{"formula": "gas-phase reaction InCl2(NC4H8) → InCl2 + NC4H8", "case": "NC4H8: pyrrolidino", "xc": "a collision-limit estimate on PBE0-D3(BJ)", "remark": "not checked against measurements", "log10 of the upper-bound first-order rate constant (s⁻¹) in the high-pressure limit at 200 °C": -3.6, "log10 of the upper-bound first-order rate constant (s⁻¹) in the high-pressure limit at 300 °C": 0.5, "log10 of the upper-bound first-order rate constant (s⁻¹) in the high-pressure limit at 400 °C": 3.3}
{"formula": "acac* + HCOOH* → Hacac* + HCOO* on Mo(111)", "case": "Hacac: acetylacetone (enol), acac: acetylacetonate", "xc": "harmonic transition-state theory on rev-vdW-DF2", "remark": "this method missed its lab check on barriers", "log10 of the forward rate constant in site⁻¹ s⁻¹ at 200 °C and unit coverages": 5.1, "log10 of the forward rate constant in site⁻¹ s⁻¹ at 300 °C and unit coverages": 6.4, "log10 of the forward rate constant in site⁻¹ s⁻¹ at 400 °C and unit coverages": 7.2, "log10 of the reverse reaction rate per site in s⁻¹ at unit coverages and 300 °C": 6.9}
{"formula": "monoclinic HfO2", "sg": "P21/c", "case": "Ti on Hf's site, net spin 0 μB at charge 0 and 1 μB at charge -1", "xc": "r²SCAN", "remark": "this method missed its lab check", "acceptor ionization energy (0/-1) [eV]": 3.31, "(0/-1) CTL below the CBM [eV]": 1.27}
{"formula": "amorphous SiO2 surface bearing 4.1 OH groups per nm²", "case": "reaction O-H* + Ru(tmm)(CO)3 → O-Ru(CO)3(tmm·H)* (Ru(tmm)(CO)3 = tricarbonyl(trimethylenemethane)ruthenium) at a full inhibitor layer of butylphosphonic acid (bound by BuPO3H2 + OH* → PC4H10O3* + H2O; 3.4 per nm²), 1.45 nm² cell, gas at 10 Pa", "xc": "transition-state theory on rev-vdW-DF2//r²SCAN+rVV10", "remark": "not checked against measurements; a structure isn't fully relaxed; from a constrained structure, not a true saddle; one patch of a glass that a learned potential made; the final products' energy is unknown; the slab has a lower form; with estimated vibrations", "log₁₀ of the net reaction rate per surface site (s⁻¹) at 150 °C, side reactions ignored": -39.5, "log₁₀ of the net reaction rate per surface site (s⁻¹) at 250 °C, side reactions ignored": -32.3, "log₁₀ of the net reaction rate per surface site (s⁻¹) at 350 °C, side reactions ignored": -27.4}
{"formula": "hydrogen interstitial in low-density a-InGaZnO4 with a density of 5.24 g cm⁻³", "case": "charge -1, with H bonded to Ga at 1.53 Å, and 2.56 Å from the nearest O", "xc": "r²SCAN", "remark": "a learned potential made the glass; this method's wavenumbers just missed their lab check", "maximum harmonic vibrational wavenumber of H [1/cm]": 2001, "Bader charge of the hydrogen atom [e]": -0.33}
{"formula": "hydroxylated rutile SnO2(110), with 4.7 terminal OH and 4.7 bridging OH per nm², after replacing 9.3 OH per nm² by F", "case": "reaction OH(surface) + HF(g) → F(surface) + H2O(g), 1.29 nm² cell", "xc": "r²SCAN+rVV10", "remark": "not checked against measurements; sensitive to the slab's thickness", "mean energy of reaction for building up this coverage from zero [eV]": 0.00, "ΔEr averaged over the coverage interval starting at 7.0 nm⁻² and ending at this coverage [eV]": 0.25}
{"formula": "LuAgPb", "sg": "P-62m", "case": "r2SCAN structure", "xc": "HSE06", "specific Sharvin conductance, (0001) plane [×10¹⁵ S/m²]": 0.102, "specific Sharvin conductance, (10-10) plane [×10¹⁵ S/m²]": 0.0605, "specific Sharvin conductance, (11-20) plane [×10¹⁵ S/m²]": 0.0599, "specific Sharvin conductance, (10-11) plane [×10¹⁵ S/m²]": 0.0949}
{"formula": "silicon (100) surface, 2×1 dimer reconstruction, with one hydrogen atom on each dimer atom", "case": "reaction Si-H* + MoCp2H2 → Si-MoH(C5H5)2* + H2 (MoCp2H2 = bis(cyclopentadienyl)dihydridomolybdenum), 1.18 nm² cell, gas at 10 Pa", "xc": "transition-state theory on r²SCAN+rVV10", "remark": "this method missed its lab check on sticking probabilities; with estimated vibrations", "log₁₀ of the net reaction rate per surface site (s⁻¹) at 150 °C, side reactions ignored": -14.9, "log₁₀ of the net reaction rate per surface site (s⁻¹) at 250 °C, side reactions ignored": -12.2, "log₁₀ of the net reaction rate per surface site (s⁻¹) at 350 °C, side reactions ignored": -10.3, "log₁₀ of the net reaction rate per surface site (s⁻¹) at 450 °C, side reactions ignored": -9.0}
{"formula": "the gas-phase dissociation PGMEA → CH3OCH2C(CH3)OC(O)CH3 + H", "case": "parent molecule: 1-methoxy-2-propyl acetate", "xc": "PBE0-D3(BJ)//ωB97X-D3(BJ)", "remark": "not checked against measurements", "bond strength (BDE, 0 K) [eV]": 3.97}
{"formula": "isolated slab with 5 metal-atom layers built from bulk antipolar Pbca ZrO2 in the (201) orientation", "case": "indexed on a 10.1 × 5.3 × 5.1 Å cell, bare", "xc": "r²SCAN+rVV10", "remark": "the same calculation in HSE06 missed its lab check; it may have no barrier to the lower form; only metastable; the k-mesh can miss a band edge", "ionisation energy I from bulk Ev at the face with higher E_vac [eV]": 6.97, "IE from the bulk valence band edge (lower-E_vac face) [eV]": 6.69}
{"formula": "cubic intermetallic PtAl2", "sg": "Fm-3m", "case": "(311)-oriented surface, outer planes as cut: Al/Pt/Al/Al at depths of 0.0/0.4/0.9/1.8 Å", "xc": "optB88-vdW//rev-vdW-DF2", "remark": "not checked against measurements; the surface reconstructs far from this termination", "specific surface energy [J/m²]": 1.55}
{"formula": "aqueous cleavage of the Si-O bond of Si(OH)2F-OSiH3 (a cluster model of SiO2) by water (helped by NH4⁺)", "case": "3 further explicit waters, etchant at 1 mol/L, associative path", "xc": "ωB97M-V/SMD//B3LYP-D4", "remark": "this method missed its lab check", "Gibbs energy of activation at 25 °C taken as the largest increase from the reactants or any preceding minimum [kJ mol⁻¹]": 57.6, "decadic logarithm of the Eyring–Polanyi rate per bond in s⁻¹ at 25 °C with etchant at 1 mol dm⁻³": 2.7, "log10 of the dilute-limit bimolecular TST rate constant per bond in M⁻¹ s⁻¹ at 25 °C": 2.7}
{"formula": "amorphous In-Ga-Zn-O (In:Ga:Zn = 2:1:2)", "case": "O atom (bonded to 1 In, 1 Ga and 1 Zn; 3.75 Å from the defect) at interstitial H (charge -1; as a hydroxyl; nearest metals Zn at 2.3 Å, Ga at 2.5 Å, Ga at 2.5 Å, Zn at 2.6 Å and Zn at 2.8 Å)", "xc": "LAK on r²SCAN geometries", "remark": "such values missed their lab check; a learned potential made the glass; metals trap two of the electrons, and in HSE06 such forms are almost never as stable as charge +1", "oxygen-17 quadrupolar coupling C_Q [MHz]": 3.90}
{"formula": "an N vacancy near the interface of Si3N4 on the polar faces of GaN", "case": "1.5 Å into the amorphous Si3N4 from interface 1, the Ga face, (0001), of GaN against Si3N4, total charge +1, reaction: the N vacancy + H2 → 2 H on its cations", "xc": "r²SCAN", "remark": "one path at one site in one model; the bonds that change differ from those named; not checked against measurements", "ΔE‡ (forward) [eV]": 0.48, "Ea,rev [eV]": 0.98, "reaction energy ΔEr (EFS − EIS) [eV]": -0.50}
{"formula": "a single Al adatom at a close-packed step of Cu(100)", "xc": "transition-state theory on r²SCAN+rVV10", "remark": "this method missed its lab check on barriers; the prefactor is assumed, and may be tenfold off", "rate constant k(25 °C) per path for descent of the step by the exchange mechanism [s⁻¹]": 1.2e+06, "rate constant k(100 °C) per path for descent of the step by the exchange mechanism [s⁻¹]": 2.6e+07, "rate constant k(250 °C) per path for descent of the step by the exchange mechanism [s⁻¹]": 9.3e+08, "rate constant k(400 °C) per path for descent of the step by the exchange mechanism [s⁻¹]": 6.7e+09}
{"formula": "Hf0.5Zr0.5O2:Nb,N (antipolar Pbca, Nb = 6.25% of cations, N = 3.12% of anions)", "case": "stress-free, one quasi-random Hf15Zr15Nb2O62N2 cell", "xc": "HSE06 on r²SCAN+rVV10 geometries", "remark": "not checked against measurements", "calculated band gap Eg (counting any defect levels) [eV]": 4.50}
{"formula": "gaseous Si(nPr)Cl3", "case": "name: trichloro(propyl)silane", "xc": "ωB97M-V//ωB97X-D3(BJ)", "remark": "not checked against measurements", "vertical ionization energy [eV]": 10.98, "IP_ad [eV]": 10.05, "vertical photodetachment energy of the anion [eV]": 2.44}
{"formula": "clean (111) surface of aluminum", "case": "recoil ejection of Al from the surface, kick 25° from the outward normal at a random open azimuth to the Al atom, which has 9 Al-Al bonds to the surface and is outermost, 0.83 nm² cell at 0 K, one trajectory after a recoil of 5.38 eV", "xc": "r²SCAN molecular dynamics", "displacement of Al along the outward surface normal after 10.12 fs [angstrom]": 0.56, "displacement of Al along the outward surface normal after 19.36 fs [angstrom]": 1.06, "displacement of Al along the outward surface normal after 29.1 fs [angstrom]": 1.56, "displacement of Al along the outward surface normal after 39.37 fs [angstrom]": 2.06, "displacement of Al along the outward surface normal after 50.34 fs [angstrom]": 2.56, "displacement of Al along the outward surface normal after 62.27 fs [angstrom]": 3.04}
{"formula": "gas-phase conversion of Rh(CH2CHCH2)3 to Rh(CH2CHCH2)2(OOH) via protonolysis by H2O2 with release of CH3CHCH2", "xc": "ωB97M-V//ωB97X-D3(BJ)", "remark": "this method missed its lab check on activation energies", "activation enthalpy at 298 K relative to the separated reactants on the singlet surface [kJ mol⁻¹]": 41.1}
{"formula": "ruthenium (0001) surface with an ordered (2×2) oxygen adlayer in hcp hollows at 1/4 monolayer coverage", "case": "reaction Ru(dmbd)(CO)3 → C9H9O3Ru* + H* (by C-H scission, on the surface's metal atoms; Ru(dmbd)(CO)3 = tricarbonyl(2,3-dimethylbutadiene)ruthenium), 1.01 nm² cell", "xc": "optB88-vdW//r²SCAN+rVV10", "remark": "not checked against measurements", "ΔEr for forming the adsorbed products from the non-interacting reactants [eV]": -1.57}
{"formula": "pair of neutral Ni and As atoms in vacuum", "case": "lowest electronic state found, spin-unrestricted", "xc": "scalar-relativistic r²SCAN", "Nα − Nβ at R = 0.6 Å": 1, "Nα − Nβ at R = 0.7 Å": 1, "Nα − Nβ at R = 0.8 Å": 1, "Nα − Nβ at R = 0.9 Å": 1, "Nα − Nβ at R = 1 Å": 3, "Nα − Nβ at R = 1.1 Å": 3}
{"formula": "amorphous indium zinc oxide with an atomic In:Zn ratio of 1:2", "case": "O atom (bonded to 2 In and 2 Zn; 3.52 Å from the defect) at interstitial H (charge -1; as H on metal; nearest metals Zn at 1.7 Å, Zn at 1.8 Å, In at 2.1 Å, Zn at 3.1 Å and Zn at 3.7 Å)", "xc": "r²SCAN", "remark": "such values missed their lab check; a learned potential made the glass; usually not the lowest form at this charge", "oxygen-17 quadrupolar coupling C_Q [MHz]": -2.76, "quadrupole asymmetry parameter η": 0.41}
{"formula": "clean tungsten (110) surface", "case": "tetrakis(dimethylamido)hafnium adsorbed on a full inhibitor layer of iodoethane (bound by EtI → C2H4* + I* + ½ H2; 2.7 per nm²), 1.48 nm² cell, gas at 10 Pa", "xc": "transition-state theory on rev-vdW-DF2//r²SCAN+rVV10", "remark": "not checked against measurements; with estimated vibrations", "log10(equilibrium coverage) of the molecularly adsorbed species at 250 °C, as a fraction of sites and with reactions neglected": -9.6}
{"formula": "TiO2:La,Cl (rutile, 2 La_Ti + 2 Cl_O in 8 f.u.)", "case": "lowest arrangement found, stress-free, space group P1", "xc": "HSE06 on r²SCAN+rVV10 geometries", "remark": "not checked against measurements; the rutile cell is probably only metastable; the rutile cell is partly reconstructed", "calculated band gap Eg [eV]": 4.24}
{"formula": "gas-phase dissociative ionization e⁻ + SnH2(iPr) → SnH(iPr) + H⁺ + 2 e⁻", "xc": "CCSD(T)//ωB97X-D3(BJ)", "remark": "not checked against measurements", "thermochemical threshold at 0 K [eV]": 15.61}
{"formula": "aqueous cleavage of the Ge-Si bond of GeH-Si at a corner of a ten-atom cage cut from silicon and capped with H, as on a (111) face, with Si elsewhere (a cluster model of SiGe) by HF2⁻", "case": "3 further explicit waters, etchant at 1 mol/L, direct path with no adduct", "xc": "ωB97M-V/SMD//B3LYP-D4", "remark": "this method missed its lab check; the change with temperature is unreliable; ωB97M-V's barriers for Ge and SiGe are far above those from measured etch rates", "Gibbs energy of activation at 80 °C taken as the largest increase from the reactants or any preceding minimum [kJ mol⁻¹]": 177.7, "decadic logarithm of the Eyring–Polanyi rate per bond in s⁻¹ at 80 °C with etchant at 1 mol dm⁻³": -13.4}
{"formula": "Mo(CO)6 adsorbed at the bare (010) face of β-Ga2O3", "case": "coverage 0.73 per nm², intact", "xc": "HSE06-D3//r²SCAN+rVV10", "remark": "not checked against measurements; the surface is metastable, as it has a lower form", "adsorption energy E_ads (negative = exothermic) [eV]": -1.67}
{"formula": "zinc-blende GeSi", "case": "substitutional Ca impurity at the Si site, ordered model, charge -2, Ca relaxed off the site", "xc": "HSE06 (partly with r²SCAN force constants) + T-matrix", "remark": "not checked against measurements; from a small supercell, whose images affect the defect strongly; the real, disordered material conducts heat much less well", "frequency of resonant phonon scattering [THz]": 1.8}
{"formula": "O-O dimer formed by self-trapped holes (peroxide, defect charge +2) in an amorphous oxide with cation ratio In:Ga:Zn = 3:1:2", "case": "on atoms within a few Å of an O site at the top of the valence band, originally bonded to Ga at 1.97 Å, Zn at 1.97 Å, Zn at 2.01 Å, Zn at 2.03 Å", "xc": "HISS", "remark": "a learned potential made the glass; not checked against measurements, and a related check on crystals missed; one site in one model", "(+2/0) CTL below the CBM [eV]": 1.74, "(+2/0) CTL above the VBM [eV]": 1.37}
{"formula": "SiI4 adsorbed on Si-terminated NbSi2(10-12)", "xc": "optB88-vdW//rev-vdW-DF2", "remark": "the same calculation in rev-vdW-DF2 missed its lab check; some starts fell apart, so it may be short-lived", "E_ads (negative if bound) [eV]": -0.99, "formation energy relative to HI(g), SiH4(g) and H2(g) [eV]": -3.72}
{"formula": "zinc oxide (ZnO)", "case": "F–vacancy complex (F_O–v_Zn), charge 0, spin 1/2, about C1 symmetry, nucleus: Zn with 4 O at 1.93 to 2.01 Å, 2.01 Å from the atom with the most spin", "xc": "r²SCAN on HSE06 geometries", "remark": "the isotropic part lacks core polarization", "⁶⁷Zn isotropic hyperfine interaction A_iso [MHz]": -17.9, "⁶⁷Zn anisotropic hyperfine constant b (A∥ = a + 2b) [MHz]": 2.66}
{"formula": "the reaction Ti(CH3)Cl2* + AlH3Cl* → TiH(CH3)Cl2* + AlH2Cl* on Al-terminated Al3Ti(110)", "xc": "harmonic transition-state theory on rev-vdW-DF2", "remark": "this method missed its lab check on barriers", "log10 of the forward rate constant in site⁻¹ s⁻¹ at 200 °C and unit coverages": 10.1, "log10 of the forward rate constant in site⁻¹ s⁻¹ at 300 °C and unit coverages": 10.6, "log10 of the forward rate constant in site⁻¹ s⁻¹ at 400 °C and unit coverages": 10.9, "log10 of the reverse reaction rate per site in s⁻¹ at unit coverages and 300 °C": 6.9}